perovskite-structured LaAlO3 ((001) film at +2% biaxial strain, space group Imma, pseudocubic axes a ≤ b) was studied in DFT-LDA (remark: the same calculation in PBEsol on the r2SCAN+rVV10 structure missed its lab check), where its ε_∞,aa equals 4.79, its ion-clamped dielectric constant along b equals 4.79 and its clamped-ion dielectric constant in the c direction equals 4.66.
Within PBEsol on r²SCAN+rVV10 geometries, rutile-phase TiO2 doped substitutionally with 1 Mg in place of Ti and interstitially with 2 H per 8 formula units (lowest arrangement found, stress-free, space group Cm, the ideal rutile cell's axes a ≤ b) (remark: this method missed its lab check) is found to have an ε_∞,aa of 6.02, an ion-clamped dielectric constant along b of 6.08 and a clamped-ion dielectric constant in the c direction of 7.12.
SrTiO3 (perovskite, 8 f.u. cell, 1 La in place of Sr, 1 Sc in place of Ti) (one quasi-random cell, stress-free, space group R3, pseudocubic axes a ≤ b ≤ c) was studied in DFT-LDA (remark: the same calculation in PBEsol on the r2SCAN+rVV10 structure missed its lab check; its symmetry isn't settled), where its ε_∞,aa equals 5.98, its ion-clamped dielectric constant along b equals 5.98 and its clamped-ion dielectric constant in the c direction equals 5.98.
rutile-phase TiO2 with 1 substitutional Zr on the Ti sublattice per 8-formula-unit supercell ((001) film at +2% biaxial strain, space group C2, the ideal rutile cell's axes a ≤ b) was studied in PBEsol on r²SCAN+rVV10 geometries (remark: this method missed its lab check), where its ε_∞,aa equals 6.46, its ion-clamped dielectric constant along b equals 6.46 and its clamped-ion dielectric constant in the c direction equals 8.02.
Within DFT-LDA, Al-doped rutile TiO2 with 2 Al replacing Ti and 1 O vacancy per 16 formula units (lowest arrangement found, (110) film clamped to the lattice of MoO2, space group P1, the ideal rutile cell's axes a ≤ b) (remark: the same calculation in PBEsol on the r2SCAN+rVV10 structure missed its lab check; the rutile cell can't hold a distortion that may lower it; for one orientation of the dopants) is found to have an ε_∞,aa of 5.85, an ion-clamped dielectric constant along b of 5.85 and a clamped-ion dielectric constant in the c direction of 7.46.
perovskite-structured SrSnO3 ((110) film at -2% biaxial strain, space group Pnma, pseudocubic axes a ≤ b) was studied in GGA-PBEsol (remark: the same calculation in PBEsol on the r2SCAN+rVV10 structure missed its lab check), where its ε_∞,aa equals 4.43, its ion-clamped dielectric constant along b equals 4.43 and its clamped-ion dielectric constant in the c direction equals 4.38.
Within DFT-LDA, a perovskite cell of 8 SrTiO3 units with 1 of its strontium atoms replaced by calcium (stress-free, space group P-4m2, pseudocubic axes a ≤ b ≤ c) (remark: the same calculation in PBEsol on the r2SCAN+rVV10 structure missed its lab check) is found to have an ε_∞,aa of 6.33, an ion-clamped dielectric constant along b of 6.33 and a clamped-ion dielectric constant in the c direction of 6.40.
perovskite BaTiO3 with 1 Y_Ti and 1 Ta_Ti substitutions in 8 formula units (lowest arrangement found, stress-free, space group Cm, pseudocubic axes a ≤ b ≤ c) was studied in GGA-PBEsol (remark: the same calculation in PBEsol on the r2SCAN+rVV10 structure missed its lab check), where its ε_∞,aa equals 5.48, its ion-clamped dielectric constant along b equals 5.48 and its clamped-ion dielectric constant in the c direction equals 5.19.
Within r²SCAN+rVV10, Sc-doped rutile TiO2 with 2 Sc replacing Ti and 1 O vacancy per 8 formula units (lowest arrangement found, (110) film clamped to the lattice of SnO2, space group Cm, the ideal rutile cell's axes a ≤ b) (remark: not checked against measurements; for one orientation of the dopants; from finite fields, so perhaps 2-3% low) is found to have an ε_∞,aa of 5.12, an ion-clamped dielectric constant along b of 5.14 and a clamped-ion dielectric constant in the c direction of 5.79.
perovskite-structured LaScO3 ((111) film at -2% biaxial strain, space group P21/c, pseudocubic axes a ≤ b ≤ c) was studied in PBEsol on r²SCAN+rVV10 geometries (remark: this method missed its lab check), where its ε_∞,aa equals 5.01, its ion-clamped dielectric constant along b equals 5.14 and its clamped-ion dielectric constant in the c direction equals 5.14.
perovskite CaTiO3 with 1 Mg for Ti and 2 Ta for Ti in 8 formula units (lowest arrangement found, stress-free, space group P1, pseudocubic axes a ≤ b ≤ c) was studied in GGA-PBEsol (remark: the same calculation in PBEsol on the r2SCAN+rVV10 structure missed its lab check), where its ε_∞,aa equals 5.50, its ion-clamped dielectric constant along b equals 5.52 and its clamped-ion dielectric constant in the c direction equals 5.37.
Within DFT-LDA, rutile-structured TiO2 with In-for-Ti and Cl-for-O substitutions (1 and 1, respectively, per 8-f.u. supercell) (lowest arrangement found, stress-free, space group Cm, the ideal rutile cell's axes a ≤ b) (remark: the same calculation in PBEsol on the r2SCAN+rVV10 structure missed its lab check) is found to have an ε_∞,aa of 6.49, an ion-clamped dielectric constant along b of 6.42 and a clamped-ion dielectric constant in the c direction of 7.34.
Within PBEsol on r²SCAN+rVV10 geometries, SrTiO3 (perovskite, 4 f.u. cell, 1 Ta in place of Ti, 1 N in place of O) (lowest arrangement found, stress-free, space group P4, pseudocubic axes a ≤ b ≤ c) (remark: this method missed its lab check) is found to have an ε_∞,aa of 6.17, an ion-clamped dielectric constant along b of 6.17 and a clamped-ion dielectric constant in the c direction of 6.76.
Within r²SCAN+rVV10, Sn-doped anatase TiO2 (1 Sn replacing Ti per 8 f.u.) ((101) film at -2% biaxial strain, space group Cm, the ideal anatase cell's axes) (remark: not checked against measurements; from finite fields, so perhaps 2-3% low) is found to have an ε_∞,aa of 5.54, an ion-clamped dielectric constant along b of 5.83 and a clamped-ion dielectric constant in the c direction of 5.27.
Within PBEsol on r²SCAN+rVV10 geometries, perovskite-structured SrZrO3 ((111) film at 0% biaxial strain, space group Pnma, pseudocubic axes a ≤ b ≤ c) (remark: this method missed its lab check) is found to have an ε_∞,aa of 4.65, an ion-clamped dielectric constant along b of 4.68 and a clamped-ion dielectric constant in the c direction of 4.68.
Within DFT-LDA, rutile TiO2 with 1 N for O and 1 F for O in 16 formula units (lowest arrangement found, stress-free, space group Fmm2, the ideal rutile cell's axes a ≤ b) (remark: the same calculation in PBEsol on the r2SCAN+rVV10 structure missed its lab check) is found to have an ε_∞,aa of 7.32, an ion-clamped dielectric constant along b of 7.32 and a clamped-ion dielectric constant in the c direction of 8.66.
Within DFT-LDA, a perovskite cell of 8 SrTiO3 units with 4 of its strontium atoms replaced by calcium (one quasi-random cell, (001) film clamped to the lattice of SrVO3, space group Pm, pseudocubic axes a ≤ b) (remark: the same calculation in PBEsol on the r2SCAN+rVV10 structure missed its lab check; for one orientation of the dopants) is found to have an ε_∞,aa of 6.24, an ion-clamped dielectric constant along b of 6.29 and a clamped-ion dielectric constant in the c direction of 5.90.
Within DFT-LDA, rutile-phase TiO2 with 1 substitutional Hf on the Ti sublattice per 8-formula-unit supercell ((110) film at -2% biaxial strain, space group C2/m, the ideal rutile cell's axes a ≤ b) (remark: the same calculation in PBEsol on the r2SCAN+rVV10 structure missed its lab check; for one orientation of the dopants) is found to have an ε_∞,aa of 6.94, an ion-clamped dielectric constant along b of 6.94 and a clamped-ion dielectric constant in the c direction of 8.12.
Within GGA-PBEsol, a rock-salt MgO supercell with 2 of its 16 Mg atoms replaced by Be (one quasi-random cell, (111) film clamped to the lattice of VN, space group P1, pseudocubic axes a ≤ b ≤ c) (remark: the same calculation in PBEsol on the r2SCAN+rVV10 structure missed its lab check) is found to have an ε_∞,aa of 3.18, an ion-clamped dielectric constant along b of 3.18 and a clamped-ion dielectric constant in the c direction of 3.19.
anatase TiO2 with 2 Gd for Ti and 1 O vacancy in 16 formula units (lowest arrangement found, stress-free, space group P1, the ideal anatase cell's axes a ≤ b) was studied in GGA-PBEsol (remark: the same calculation in PBEsol on the r2SCAN+rVV10 structure missed its lab check; the anatase cell is probably only metastable), where its ε_∞,aa equals 5.82, its ion-clamped dielectric constant along b equals 6.05 and its clamped-ion dielectric constant in the c direction equals 5.52.
Within DFT-LDA, Al-doped rutile TiO2 with 2 Al replacing Ti and 1 O vacancy per 16 formula units (lowest arrangement found, (001) film at +1% biaxial strain, space group Fmm2, the ideal rutile cell's axes a ≤ b) (remark: the same calculation in PBEsol on the r2SCAN+rVV10 structure missed its lab check; the rutile cell can't hold a distortion that may lower it) is found to have an ε_∞,aa of 6.19, an ion-clamped dielectric constant along b of 6.19 and a clamped-ion dielectric constant in the c direction of 7.72.
perovskite BaTiO3 with 5 Ca for Ba in 8 formula units (one quasi-random cell, stress-free, space group Pmm2, pseudocubic axes a ≤ b ≤ c) was studied in DFT-LDA (remark: the same calculation in PBEsol on the r2SCAN+rVV10 structure missed its lab check), where its ε_∞,aa equals 6.20, its ion-clamped dielectric constant along b equals 6.21 and its clamped-ion dielectric constant in the c direction equals 5.63.
Within PBEsol on r²SCAN+rVV10 geometries, perovskite KNbO3 ((001) film at -2% biaxial strain, space group P4mm, pseudocubic axes a ≤ b) (remark: this method missed its lab check) is found to have an ε_∞,aa of 5.93, an ion-clamped dielectric constant along b of 5.93 and a clamped-ion dielectric constant in the c direction of 4.73.
Ca-doped rutile TiO2 with 1 Ca replacing Ti and 1 O vacancy per 12 formula units (lowest arrangement found, stress-free, space group Pm, the ideal rutile cell's axes a ≤ b) was studied in DFT-LDA (remark: the same calculation in PBEsol on the r2SCAN+rVV10 structure missed its lab check; the rutile cell is partly reconstructed; the rutile cell can't hold a distortion that may lower it), where its ε_∞,aa equals 6.52, its ion-clamped dielectric constant along b equals 6.52 and its clamped-ion dielectric constant in the c direction equals 7.55.